{"formula": "β-trisilicon tetranitride", "case": "La_{Si}", "xc": "HSE06", "remark": "this charge state isn't settled", "nearest-neighbour La–N distance, charge state +1 [angstrom]": 2.32, "lanthanum displacement from the lattice site in the +1 charge state [angstrom]": 2.22, "nearest-neighbour La–N distance, charge state 0 [angstrom]": 2.29, "lanthanum displacement from the lattice site in the 0 charge state [angstrom]": 2.21, "nearest-neighbour La–N distance, charge state -1 [angstrom]": 2.28, "lanthanum displacement from the lattice site in the -1 charge state [angstrom]": 2.20}
{"formula": "gas-phase reaction TaCl(NMe2)4 → Ta(NMe2)4 + Cl", "xc": "PBE0-D3(BJ)", "ΔH_diss(298 K) of the bond [kJ mol⁻¹]": 415.3, "ΔS_rxn at 298 K and 1 bar [J/(mol K)]": 137}
{"formula": "added oxygen atom in amorphous Ti35Al15N50", "case": "in one cell, at the highest saddle of the easiest endless path, with nearby atoms Ti 1.80, Ti 1.94, N 2.41 Å away", "xc": "r2SCAN", "remark": "a learned potential made the glass; no mode is imaginary here, as the unstable one also moves the host", "wavenumber of the lowest of three localised oxygen modes in a rigid host [cm-1]": 156, "frequency of the second-lowest of the three oxygen vibrational modes with the host held fixed [cm-1]": 500, "ω_max of the three O vibrational modes in the frozen-host approximation [cm-1]": 644}
{"formula": "Ru(acac) adsorbed on Al-terminated RuAl(100)", "case": "acac: acetylacetonate", "xc": "rev-vdW-DF2", "net Bader charge of the adsorbate [e]": -2.80, "change in work function due to adsorption of one adsorbate per 1.07 nm² [eV]": 0.04, "largest harmonic frequency of the adsorbed species [cm-1]": 3038}
{"formula": "wurtzite GaN with Si on 18.8% of the cation sites and compensating vacancies on 6.25% of the cation sites", "case": "stress-free, one quasi-random Ga36Si9N48 cell, uniform polarization reversal through the layered hexagonal structure", "xc": "LDA", "remark": "the same calculation in r2SCAN+rVV10 missed its lab check; real films switch at far lower fields", "E_c (intrinsic, max. path slope, forward) [MV/cm]": 41.1, "E_c,int from the path's maximum slope, backward direction [MV/cm]": 42.4}
{"formula": "In-Ga-Zn oxide (amorphous, 5:1:6 metal atomic ratio)", "case": "O atom (bonded to 3 In and 2 Zn; to 3 In and 1 Zn without the defect; 2.42 Å from the defect) at an O vacancy holding one H (charge -1; as H on metal; the missing O was bonded to 1 In and 3 Zn; nearest metals Zn at 1.6 Å, Zn at 1.8 Å, In at 2.0 Å, Zn at 2.2 Å and Zn at 3.1 Å)", "xc": "LAK on r2SCAN geometries", "remark": "such values missed their lab check; a learned potential made the glass; it may ionize in a larger cell; metals trap two of the electrons, and in HSE06 such forms are almost never as stable as charge +1", "¹⁷O quadrupole coupling constant (C_Q) [MHz]": -1.57}
{"formula": "a-InGaZnO4 obtained at a quenching rate of 270 K ps⁻¹", "case": "O atom (bonded to 2 Ga and 2 Zn; 3.79 Å from the defect) at an O vacancy (charge +2; the missing O was bonded to 1 Ga and 2 Zn; nearest metals Ga at 2.0 Å, Ga at 3.0 Å, Zn at 3.0 Å, Zn at 3.0 Å and Ga at 3.1 Å)", "xc": "LAK on r2SCAN geometries", "remark": "such values missed their lab check; a learned potential made the glass; includes a lasting rearrangement of the glass", "¹⁷O quadrupole coupling constant (C_Q) [MHz]": -2.80}
{"formula": "the transition state of the gas-phase silylation MoO2Br2 + Si2H6 → MoO2(SiH3)Br + SiH3Br", "case": "singlet path", "xc": "ωB97X-D3(BJ)", "unsigned imaginary frequency ν_i [cm-1]": 152, "sum of Hirshfeld charges on the atoms of the first reactant [e]": -0.21}
{"formula": "substitutional N on the O site in amorphous Ga-Zn-O (Ga:Zn = 5:1)", "case": "defect of charge 0, nitrogen–gallium bonds 1.92, 1.94 and 1.96 Å long", "xc": "r2SCAN", "remark": "a learned potential made the glass", "Bader charge on that N atom [e]": -1.20}
{"formula": "AuMe3(PMe3) adsorbed on α-cristobalite SiO2(101) with 4.9 single silanols per nm²", "case": "non-dissociative adsorption, θ = 0.61 nm⁻²", "xc": "HSE06-D3//r2SCAN+rVV10", "remark": "the same calculation in r2SCAN+rVV10 missed its lab check", "adsorption energy (negative if bound) [eV]": -1.08}
{"formula": "sinoite (disilicon dinitride oxide)", "case": "O_{N}–V_{Si} complex, charge -3, C1 symmetry, atom: the defect's O, with 2 Si as neighbours", "xc": "HSE06 at r2SCAN's lattice", "highest single-atom vibrational wavenumber with all other atoms frozen [cm-1]": 1056}
{"formula": "the gas-phase dissociative ionization e⁻ + GaMe(O2CH) → Ga(O2CH) + CH3⁺ + 2 e⁻", "xc": "B2GP-PLYP-D3(BJ)//ωB97X-D3(BJ)", "remark": "not checked against measurements", "thermochemical threshold at 0 K [eV]": 10.79}
{"formula": "gaseous Cu(hfac)2(PH3)", "case": "hfac: hexafluoroacetylacetonato", "xc": "PBE0-D3(BJ)", "r(Cu-O) between the central atom and the ligand [angstrom]": 1.933, "r(Cu-P) between the central atom and the ligand [angstrom]": 2.787, "intrinsic atomic orbital charge on the central Cu [e]": 1.30, "QTAIM charge on the central Cu [e]": 1.26}
{"formula": "ZrPtGe", "sg": "Pnma, orthorhombic", "case": "r2SCAN-optimized geometry with lattice parameters b < a < c", "xc": "r2SCAN+SOC", "remark": "its Fermi surface is small, so slight doping could change this greatly", "product of bulk resistivity and electron mean free path for current along a, with constant mean free path [×10⁻¹⁶ Ω m²]": 234, "resistivity–mean free path product for transport along b, constant-λ approximation [×10⁻¹⁶ Ω m²]": 151, "resistivity–mean free path product for transport along c, constant-λ approximation [×10⁻¹⁶ Ω m²]": 262, "ρλ (constant λ, from direction-averaged σ) [×10⁻¹⁶ Ω m²]": 204}
{"formula": "the reaction SiH3F* → SiH3* + F* on W(110)", "xc": "r2SCAN+rVV10//rev-vdW-DF2", "remark": "not checked against measurements", "energy change of the surface reaction, each species adsorbed on its own [eV]": 0.36}
{"formula": "In dangling bond with two As and one O back bonds near the interface between HfO2 and In-terminated InAs(001)", "case": "0.3 Å into the InAs from interface 1, the upper cation-terminated (001) face of InAs against HfO2, total charge 0, reaction: In• + HF → In-F + H", "xc": "HSE06", "remark": "one path at one site in one model; the start was held apart, and is no minimum; the released atom ends up bonded, not free; the path dips below its start; not checked against measurements", "relative energy of the initial state (zero: separated neutral dangling bond and HF gas molecule) [eV]": 0.09}
{"formula": "CH3C(CH2)CCH* ⟶ CH2C(CH2)CCH* + H* dissociation on the mixed Ru/Si-terminated (110) facet of RuSi (CsCl type)", "xc": "rev-vdW-DF2", "remark": "not checked against measurements", "energy change of the surface reaction, each species adsorbed on its own [eV]": 0.76}
{"formula": "Sn(NMe2)4 adsorbed on bare Mo(110)", "case": "non-dissociative adsorption, θ = 0.89 nm⁻²", "xc": "vdW-DF2", "remark": "the same calculation in r2SCAN+rVV10 missed its lab check; at best metastable, as a reacted form is lower in r2SCAN+rVV10", "adsorption energy (negative if bound) [eV]": -2.12}
{"formula": "elemental silicon", "case": "Au_{Si}–Sb_{Si} complex, total magnetization (μB): 2 for q = 0, 1 for q = -1", "xc": "HISS", "remark": "the spin is unsure; such values missed their lab check", "emission FWHM at 0 K for electron capture in charge state 0 [eV]": 0.11, "PL band width W(0 K) for hole capture by the -1 state [eV]": 0.12}
{"formula": "polar orthorhombic (Pca21) Hf0.5Zr0.5O2 with Zn on 3.12% of the cation sites and compensating vacancies on 1.56% of the O sites", "case": "stress-free, one quasi-random Zr16Hf15ZnO63 cell, single domain, axis 1 the long one and 3 along the polarization as counted from fluorite", "xc": "r2SCAN", "remark": "not checked against measurements", "elastic constant C44 [GPa]": 83, "elastic constant C55 [GPa]": 79, "elastic constant C66 [GPa]": 116}
{"formula": "scandium trialuminide", "sg": "Pm-3m, cubic", "case": "free-standing (110) nanofilm (thickness 0.72 nm), 5 atomic layers, Al-terminated on both sides, ordered O adlayer of 4.2 atoms/nm² on the top surface, T = 300 K, transport along [1-10]", "xc": "PBEsol on rescaled r2SCAN geometries", "remark": "not checked against measurements", "ballistic-limit G/W (chemical potential shift Δμ = -0.2 eV) [G₀/nm]": 3.47, "ballistic-limit G/W (chemical potential shift Δμ = -0.1 eV) [G₀/nm]": 2.88, "ballistic-limit G/W (chemical potential shift Δμ = +0.1 eV) [G₀/nm]": 2.97, "ballistic-limit G/W (chemical potential shift Δμ = +0.2 eV) [G₀/nm]": 3.16}
{"formula": "isolated GaN(11-20) slab of 10 cation planes built from the P6_3mc wurtzite phase", "case": "with 1 adsorbed H2O per face in a 29 Å² surface unit cell", "xc": "one-shot HSE06 on r2SCAN+rVV10 orbitals and geometries", "remark": "this method missed its lab check; sensitive to the arrangement of H; the k-mesh can miss a band edge", "ionization energy from the bulk VBM averaged over both surfaces [eV]": 7.48}
{"formula": "all-(111) fcc Cu/rock-salt TiN/fcc Cu junction with 15 atomic planes of N-terminated TiN", "case": "bottom/middle/top, surface cell ratio 13:9:13, ε_max = 1%, in-plane rotation of close-packed rows between adjacent crystals 14° (lower interface), 14° (upper interface), leads co-oriented", "xc": "r2SCAN", "remark": "this method missed its lab check; an idealized interface", "adhesion energy between the TiN and the upper Cu [J/m^2]": 1.85}
{"formula": "one Pd atom on free-standing monolayer graphene with a single C vacancy at 2% biaxial stretching", "case": "at its adsorption site", "xc": "r2SCAN+rVV10", "atoms-in-molecules (AIM) charge on Pd [e]": 0.42, "site-projected moment of Pd (Hirshfeld scheme) [μB]": 0.00, "total spin moment M_tot [μB]": 0, "closest Pd–C distance [angstrom]": 1.93}